DFT results

Q: What does r2SCAN+rVV10 give for FeNbS3 (P21/m)?
A: The barrier to sliding is 4.14 meV/Å².